Q: What does PBEsol give for a copper dopant on a nickel site (CuNi) (site 2 of 3) in Al1 Ni5 in Cmmm, #65 (1 out of 30)?
A: The density of electronic states g(E) within roughly 0.4 eV on either side of the Fermi level is 1.210 states/eV per atom, the DOS spin polarization near E_F is -21.34 %, the total spin magnetic moment of the cell is 6.08 μB and the maximum atom-resolved spin moment is 0.262 μB.

Q: What does DD-RSH-CAM give for Ag substituting for In in GdInO3 in P63cm (1 in 6)?
A: The calculated occupied-unoccupied gap is 2.880 eV, the total spin magnetic moment of the cell is 42 μB and the maximum atom-resolved spin moment is 6.989 μB.

Q: What does r2SCAN give for B20 RuGe in P213?
A: The average volume per atom is 14.3 Å^3/atom.

Task: estimate the optPBE-vdW result for the (100) surface of Nb5W2 in I4/mmm (4.8 Å film) (remark: doubtful: it includes the strain energy of another functional's geometry).
Answer: specific surface energy 2.86 J m-2

Q: What does HSE06 give for Hf1 O10 V2 W1 in P4, #75?
A: The calculated widest DOS gap near the Fermi level E_F is 2.367 eV and the calculated occupied-unoccupied gap is 2.367 eV.

Q: What does HSE06 give for the Ag1 Mg3 Y3 Zn2 (10-10) surface in P-62m, #189 (6.5 Å slab)?
A: The work function φ is 2.92 eV.

Q: What does r2SCAN give for Pd3 S8 in R-3, #148?
A: The a-axis length is 8.403 angstrom and the unit-cell parameter c is 9.881 angstrom.

Q: What does r2SCAN+D3(BJ) give for Ag1 Cu7 in P4/mmm, #123?
A: The density of electronic states g(E) within roughly 0.2 eV on either side of the Fermi level is 0.277 states/eV per atom.

Task: estimate the MACE-MPA-0 (machine-learned potential) result for the Au2 Ga4 Sr3 (0 1 0) surface in C2/m, #12 (6.7 Å slab).
Answer: specific surface energy 0.75 J m-2

Q: What does r2SCAN+D4 give for Se substituting for Cl in BaH2O7Cl2 in C2/c (1 in 4)?
A: The calculated widest DOS gap near the Fermi level E_F is 4.554 eV and the calculated occupied-unoccupied gap is 1.072 eV.

Q: What does HSE06 give for a molybdenum dopant on a palladium site (MoPd) in L12 Pd3Sn in Pm-3m, #221 (1 out of 24) (remark: doubtful)?
A: The total spin magnetic moment of the cell is 0.250 μB and the maximum atom-resolved spin moment is 0.285 μB.

Task: estimate the HSE06 result for a neutral oxygen vacancy (VO) (site 2 of 3) in Ba5 Li1 Nb4 O15 in R-3m, #166 (periodic cell with 25 atoms).
Answer: density of electronic states g(E) within roughly 0.4 eV on either side of the Fermi level 0.163 states/eV per atom